First-principles data

compound & symmetry & case & theory & Bader charge of Rh (in the lowest state) [e] & magnetic moment of Rh (in the lowest state) [μB] & relaxation volume (in the lowest state) [Å³] & shortest Rh-Ti distance (in the lowest state) [Å] & shortest Rh-C distance (in the lowest state) [Å] \\
\hline
titanium monocarbide & Fm3̄m & Rh diffusion by exchange with a vacancy, on C's site, paired with a vacancy of C & r²SCAN & -1.14 & 0 & 15.8 & 2.19 & 2.37 \\